DFT results

- amorphous InGaZnO_x (In/Ga/Zn molar ratio 2/1/1), In atom (neighbours O at 2.09, 2.11, 2.16 and 2.28 Å; nearest metal Ga at 2.81 Å; 3.17 Å from the defect) with the most spin in its sphere at an O vacancy (charge +1; the missing O was bonded to 2 In, 1 Ga and 1 Zn; nearest metals Ga at 2.2 Å, Zn at 2.2 Å, In at 2.4 Å, In at 2.7 Å and In at 3.2 Å): HSE06 on r²SCAN geometries (remark: not checked against measurements; a learned potential made the glass; this method's Ga and In couplings were 30 to 70% too small in two measured radicals; the isotropic part lacks core polarization; this form is never the stable one in HSE06) isotropic hyperfine constant A_iso of ¹¹⁵In 4059 MHz, smallest-magnitude principal value of the ¹¹⁵In hyperfine tensor 3974 MHz, ¹¹⁵In hyperfine coupling tensor principal component (intermediate in magnitude) 3982 MHz, A_max(¹¹⁵In) (hyperfine principal value of largest magnitude) 4219 MHz
- amorphous InGaZnO_x (In/Ga/Zn molar ratio 4/2/3), In atom (neighbours O at 2.02, 2.06, 2.14, 2.15 and 2.25 Å; nearest metal In at 3.26 Å; 4.81 Å from the defect) at an O vacancy with one H 3.5 Å away (charge 0; as H on metal; the missing O was bonded to 1 In, 1 Ga and 2 Zn; the metals nearest to the vacant site are In at 1.7 Å, In at 2.2 Å, In at 2.3 Å, Zn at 2.9 Å and Ga at 3.4 Å): r2SCAN meta-GGA (remark: not checked against measurements; a learned potential made the glass; this method's Ga and In couplings were 30 to 70% too small in two measured radicals; the isotropic part lacks core polarization; this form is never the stable one in HSE06) isotropic hyperfine constant A_iso of ¹¹⁵In 81.2 MHz, smallest-magnitude principal value of the ¹¹⁵In hyperfine tensor 78.9 MHz, ¹¹⁵In hyperfine coupling tensor principal component (intermediate in magnitude) 79.2 MHz, A_max(¹¹⁵In) (hyperfine principal value of largest magnitude) 85.6 MHz
- amorphous ternary oxide containing indium and gallium in a mole ratio of 1 to 2, In atom (neighbours O at 2.09, 2.15, 2.17, 2.18, 2.20 and 2.30 Å; nearest metal In at 3.04 Å; 4.76 Å from the defect) at an O vacancy (charge +1; the missing O was bonded to 3 Ga; nearest metals Ga at 1.6 Å, Ga at 1.8 Å, Ga at 2.1 Å, In at 3.1 Å and Ga at 3.6 Å): r2SCAN meta-GGA (remark: not checked against measurements; a learned potential made the glass; it may ionize in a larger cell; this method's Ga and In couplings were 30 to 70% too small in two measured radicals; the isotropic part lacks core polarization; this form is never the stable one in HSE06) isotropic hyperfine constant A_iso of ¹¹⁵In 109 MHz, smallest-magnitude principal value of the ¹¹⁵In hyperfine tensor 107 MHz, ¹¹⁵In hyperfine coupling tensor principal component (intermediate in magnitude) 108 MHz, A_max(¹¹⁵In) (hyperfine principal value of largest magnitude) 112 MHz
- amorphous InGaZnO4 generated with a cooling rate of 270 K/ps, In atom (neighbours O at 2.05, 2.06, 2.10, 2.21 and 2.22 Å; nearest metal Ga at 3.30 Å; 6.01 Å from the defect) at an O vacancy holding one H (charge 0; as H on metal; the missing O was bonded to 2 In and 1 Ga; nearest metals In at 2.0 Å, In at 2.1 Å, Ga at 2.2 Å, Ga at 3.4 Å and In at 3.5 Å): r2SCAN meta-GGA (remark: not checked against measurements; a learned potential made the glass; the structure isn't a minimum in HSE06; this method's Ga and In couplings were 30 to 70% too small in two measured radicals; the isotropic part lacks core polarization; this form is never the stable one in HSE06) isotropic hyperfine constant A_iso of ¹¹⁵In 26.9 MHz, smallest-magnitude principal value of the ¹¹⁵In hyperfine tensor 23.8 MHz, ¹¹⁵In hyperfine coupling tensor principal component (intermediate in magnitude) 24.7 MHz, A_max(¹¹⁵In) (hyperfine principal value of largest magnitude) 32.2 MHz
- amorphous InGaZnO_x (In/Ga/Zn molar ratio 4/1/1), In atom (neighbours O at 2.09, 2.13, 2.15, 2.20 and 2.26 Å; nearest metal Zn at 3.15 Å; 2.28 Å from the defect) at an O vacancy with one H 2.9 Å away (charge 0; as H on metal; the missing O was bonded to 3 In and 1 Zn; the metals nearest to the vacant site are In at 2.1 Å, In at 2.2 Å, Zn at 2.3 Å, In at 2.3 Å and In at 3.6 Å): HSE06 on r²SCAN geometries (remark: not checked against measurements; a learned potential made the glass; it may ionize in a larger cell; this method's Ga and In couplings were 30 to 70% too small in two measured radicals; the isotropic part lacks core polarization; this form is never the stable one in HSE06) isotropic hyperfine constant A_iso of ¹¹⁵In 228 MHz, smallest-magnitude principal value of the ¹¹⁵In hyperfine tensor 222 MHz, ¹¹⁵In hyperfine coupling tensor principal component (intermediate in magnitude) 223 MHz, A_max(¹¹⁵In) (hyperfine principal value of largest magnitude) 238 MHz
- amorphous InGaZnO_x (In/Ga/Zn molar ratio 10/1/1), In atom (neighbours O at 2.11, 2.13, 2.16 and 2.22 Å; nearest metal In at 3.13 Å; 1.75 Å from the defect) with the most spin in its sphere at an O vacancy (charge +1; the missing O was bonded to 2 In and 1 Ga; nearest metals In at 1.8 Å, In at 2.2 Å, Ga at 2.8 Å, In at 3.2 Å and In at 3.5 Å): HSE06 on r²SCAN geometries (remark: not checked against measurements; a learned potential made the glass; it may ionize in a larger cell; this method's Ga and In couplings were 30 to 70% too small in two measured radicals; the isotropic part lacks core polarization; this form is never the stable one in HSE06) isotropic hyperfine constant A_iso of ¹¹⁵In 4643 MHz, smallest-magnitude principal value of the ¹¹⁵In hyperfine tensor 4546 MHz, ¹¹⁵In hyperfine coupling tensor principal component (intermediate in magnitude) 4556 MHz, A_max(¹¹⁵In) (hyperfine principal value of largest magnitude) 4827 MHz
- amorphous InGaZnO_x (In/Ga/Zn molar ratio 2/3/1), In atom (neighbours O at 2.09, 2.14, 2.15, 2.18, 2.41 and 2.48 Å; nearest metal Ga at 3.06 Å; 5.03 Å from the defect) at an O vacancy holding one H (charge 0; as H on metal; the missing O was bonded to 1 In, 1 Ga and 1 Zn; nearest metals Ga at 1.9 Å, Zn at 2.0 Å, In at 2.1 Å, In at 3.2 Å and In at 3.2 Å): HSE06 on r²SCAN geometries (remark: not checked against measurements; a learned potential made the glass; it may ionize in a larger cell; this method's Ga and In couplings were 30 to 70% too small in two measured radicals; the isotropic part lacks core polarization; this form is never the stable one in HSE06) isotropic hyperfine constant A_iso of ¹¹⁵In 53.6 MHz, smallest-magnitude principal value of the ¹¹⁵In hyperfine tensor 53.0 MHz, ¹¹⁵In hyperfine coupling tensor principal component (intermediate in magnitude) 53.5 MHz, A_max(¹¹⁵In) (hyperfine principal value of largest magnitude) 54.2 MHz
- amorphous InGaZnO_x (In/Ga/Zn molar ratio 1/4/1), In atom (neighbours O at 2.07, 2.09, 2.12, 2.27 and 2.28 Å; nearest metal Ga at 2.97 Å; 3.85 Å from the defect) at an O vacancy holding one H (charge 0; as H on metal; the missing O was bonded to 1 In and 2 Ga; nearest metals Ga at 1.7 Å, In at 2.2 Å, Ga at 2.9 Å, Ga at 3.2 Å and Ga at 3.6 Å): LAK on r²SCAN geometries (remark: not checked against measurements; a learned potential made the glass; it may ionize in a larger cell; the isotropic part lacks core polarization; this form is never the stable one in HSE06) isotropic hyperfine constant A_iso of ¹¹⁵In 89.0 MHz, smallest-magnitude principal value of the ¹¹⁵In hyperfine tensor 88.0 MHz, ¹¹⁵In hyperfine coupling tensor principal component (intermediate in magnitude) 89.0 MHz, A_max(¹¹⁵In) (hyperfine principal value of largest magnitude) 89.0 MHz
- amorphous In-Ga-Zn oxide (In:Ga:Zn = 2:1:3), In atom (neighbours O at 2.09, 2.14, 2.18, 2.23 and 2.24 Å; nearest metal Zn at 2.96 Å; 5.12 Å from the defect) at an O vacancy with one H 3.5 Å away (charge 0; as H on metal; the missing O was bonded to 1 Ga and 3 Zn; the metals nearest to the vacant site are Zn at 1.6 Å, Zn at 2.0 Å, Zn at 2.0 Å, Zn at 2.2 Å and Zn at 3.2 Å): LAK on r²SCAN geometries (remark: not checked against measurements; a learned potential made the glass; the isotropic part lacks core polarization; this form is never the stable one in HSE06) isotropic hyperfine constant A_iso of ¹¹⁵In 85.0 MHz, smallest-magnitude principal value of the ¹¹⁵In hyperfine tensor 83.0 MHz, ¹¹⁵In hyperfine coupling tensor principal component (intermediate in magnitude) 83.0 MHz, A_max(¹¹⁵In) (hyperfine principal value of largest magnitude) 88.0 MHz
- amorphous InGaZnO_x (In/Ga/Zn molar ratio 3/2/1), In atom (neighbours O at 2.03, 2.04, 2.17, 2.22, 2.33 and 2.48 Å; nearest metal In at 3.07 Å; 4.85 Å from the defect) at an O vacancy holding one H (charge 0; as H on metal; the missing O was bonded to 2 In, 1 Ga and 1 Zn; nearest metals Zn at 1.9 Å, Ga at 2.0 Å, In at 2.5 Å, In at 3.0 Å and In at 3.6 Å): r2SCAN meta-GGA (remark: not checked against measurements; a learned potential made the glass; it may ionize in a larger cell; this method's Ga and In couplings were 30 to 70% too small in two measured radicals; the isotropic part lacks core polarization; this form is never the stable one in HSE06) isotropic hyperfine constant A_iso of ¹¹⁵In 218 MHz, smallest-magnitude principal value of the ¹¹⁵In hyperfine tensor 216 MHz, ¹¹⁵In hyperfine coupling tensor principal component (intermediate in magnitude) 217 MHz, A_max(¹¹⁵In) (hyperfine principal value of largest magnitude) 221 MHz
- amorphous ternary oxide containing indium and zinc in a mole ratio of 5 to 1, In atom (neighbours O at 2.08, 2.09, 2.14, 2.20 and 2.23 Å; nearest metal Zn at 2.92 Å; 2.09 Å from the defect) at an O vacancy with one H 2.6 Å away (charge 0; as H on metal; the missing O was bonded to 3 In; the metals nearest to the vacant site are In at 2.0 Å, In at 2.1 Å, In at 2.3 Å, Zn at 3.3 Å and Zn at 3.3 Å): HSE06 on r²SCAN geometries (remark: not checked against measurements; a learned potential made the glass; it may ionize in a larger cell; this method's Ga and In couplings were 30 to 70% too small in two measured radicals; the isotropic part lacks core polarization; this form is never the stable one in HSE06) isotropic hyperfine constant A_iso of ¹¹⁵In 172 MHz, smallest-magnitude principal value of the ¹¹⁵In hyperfine tensor 162 MHz, ¹¹⁵In hyperfine coupling tensor principal component (intermediate in magnitude) 163 MHz, A_max(¹¹⁵In) (hyperfine principal value of largest magnitude) 192 MHz
- amorphous InGaZnO_x (In/Ga/Zn molar ratio 1/3/6), In atom (neighbours O at 2.13, 2.14, 2.19 and 2.22 Å; nearest metal Zn at 3.23 Å; 2.28 Å from the defect) with the most spin in its sphere at an O vacancy holding one H (charge 0; as H on metal; the missing O was bonded to 3 In and 1 Zn; nearest metals Zn at 2.3 Å, In at 2.3 Å, In at 2.3 Å, In at 2.6 Å and In at 3.0 Å): HSE06 on r²SCAN geometries (remark: not checked against measurements; a learned potential made the glass; it may ionize in a larger cell; this method's Ga and In couplings were 30 to 70% too small in two measured radicals; the isotropic part lacks core polarization; this form is never the stable one in HSE06) isotropic hyperfine constant A_iso of ¹¹⁵In 5480 MHz, smallest-magnitude principal value of the ¹¹⁵In hyperfine tensor 5441 MHz, ¹¹⁵In hyperfine coupling tensor principal component (intermediate in magnitude) 5446 MHz, A_max(¹¹⁵In) (hyperfine principal value of largest magnitude) 5554 MHz
- amorphous In-Ga oxide (In:Ga = 1:5), In atom (neighbours O at 2.09, 2.10, 2.11 and 2.54 Å; nearest metal Ga at 3.17 Å; 1.84 Å from the defect) with the most spin in its sphere at an O vacancy with one H 3.9 Å away (charge 0; as H on metal; the missing O was bonded to 1 In and 2 Ga; the metals nearest to the vacant site are Ga at 1.8 Å, In at 1.8 Å, Ga at 2.3 Å, In at 3.3 Å and Ga at 3.5 Å): r2SCAN meta-GGA (remark: not checked against measurements; a learned potential made the glass; this method's Ga and In couplings were 30 to 70% too small in two measured radicals; the isotropic part lacks core polarization; this form is never the stable one in HSE06) isotropic hyperfine constant A_iso of ¹¹⁵In 2754 MHz, smallest-magnitude principal value of the ¹¹⁵In hyperfine tensor 2682 MHz, ¹¹⁵In hyperfine coupling tensor principal component (intermediate in magnitude) 2683 MHz, A_max(¹¹⁵In) (hyperfine principal value of largest magnitude) 2898 MHz
- amorphous InGaZnO_x (In/Ga/Zn molar ratio 2/1/2), In atom (neighbours O at 2.07, 2.08, 2.15, 2.20 and 2.21 Å; nearest metal Zn at 2.97 Å; 7.35 Å from the defect) at an O vacancy holding one H (charge 0; as H on metal; the missing O was bonded to 2 Ga and 1 Zn; nearest metals Ga at 1.7 Å, Zn at 1.9 Å, Ga at 2.3 Å, Zn at 3.0 Å and In at 3.4 Å): LAK on r²SCAN geometries (remark: not checked against measurements; a learned potential made the glass; it may ionize in a larger cell; the isotropic part lacks core polarization; this form is never the stable one in HSE06) isotropic hyperfine constant A_iso of ¹¹⁵In 62.1 MHz, smallest-magnitude principal value of the ¹¹⁵In hyperfine tensor 61.7 MHz, ¹¹⁵In hyperfine coupling tensor principal component (intermediate in magnitude) 62.0 MHz, A_max(¹¹⁵In) (hyperfine principal value of largest magnitude) 62.6 MHz
- amorphous In-Ga oxide (In:Ga = 3:1), In atom (neighbours O at 2.09, 2.16, 2.20, 2.27, 2.27 and 2.27 Å; nearest metal Ga at 3.25 Å; 5.6 Å from the defect) at an O vacancy holding one H (charge 0; as H on metal; the missing O was bonded to 2 In and 1 Ga; nearest metals In at 2.0 Å, Ga at 2.2 Å, Ga at 2.9 Å, In at 3.3 Å and In at 3.6 Å): HSE06 on r²SCAN geometries (remark: not checked against measurements; a learned potential made the glass; it may ionize in a larger cell; this method's Ga and In couplings were 30 to 70% too small in two measured radicals; the isotropic part lacks core polarization; this form is never the stable one in HSE06) isotropic hyperfine constant A_iso of ¹¹⁵In 150 MHz, smallest-magnitude principal value of the ¹¹⁵In hyperfine tensor 148 MHz, ¹¹⁵In hyperfine coupling tensor principal component (intermediate in magnitude) 148 MHz, A_max(¹¹⁵In) (hyperfine principal value of largest magnitude) 154 MHz